DFT results

PBEsol gives Nb₂Re₃Ta₂ (I4/mmm, tetragonal) a square-wire resistivity ρ (w = 8 nm, T = 300 K, SOC included) of 24.4 micro-ohm cm.

PBEsol predicts that NbRe₂Ta₂ (I4/mmm, tetragonal) has a square-wire resistivity ρ (w = 8 nm, T = 300 K, SOC included) of 22.1 micro-ohm cm.

PBEsol predicts that CuLuNi₂Zn₂ (Cmmm, orthorhombic) has a square-wire resistivity ρ (w = 8 nm, T = 300 K, SOC included) of 15.5 micro-ohm cm.